{"compound": "a-Al₂O₃ (7.2 OH/nm²)", "system": "reaction Mo(CO)6 → Mo(CO)5* + CO at a full inhibitor layer of HCOOH (bound by HCOOH + OH* → CHO2* + H2O; 4.5 per nm²), less one molecule per cell,, cell footprint 1.11 nm², gas pressure set to 10 Pa", "method": "transition-state theory on r2SCAN+rVV10", "remark": "not checked against measurements; one patch of a glass that a learned potential made; the slab has a lower form; with estimated vibrations", "log10 of the site-normalized net reaction rate in s⁻¹ at 150 °C, with competing channels neglected": -10.3, "log10 of the site-normalized net reaction rate in s⁻¹ at 250 °C, with competing channels neglected": -8.3, "log10 of the site-normalized net reaction rate in s⁻¹ at 350 °C, with competing channels neglected": -6.9}
{"compound": "bare Mo(110)", "system": "reaction [O]* + Mo(CO)6 → [O]Mo(CO)5* + CO at a full inhibitor layer of CF3COOH (bound by CF3COOH → C2OF3* + O* + ½ H2; 3.9 per nm²), less one molecule per cell,, 1.54 nm² cell, gas at 10 Pa", "method": "transition-state theory on r2SCAN+rVV10", "remark": "not checked against measurements; no saddle was found; the products lie above the transition state; with estimated vibrations", "log10 of the site-normalized net reaction rate in s⁻¹ at 150 °C, with competing channels neglected": -2.9, "log10 of the site-normalized net reaction rate in s⁻¹ at 250 °C, with competing channels neglected": -1.9, "log10 of the site-normalized net reaction rate in s⁻¹ at 350 °C, with competing channels neglected": -1.4}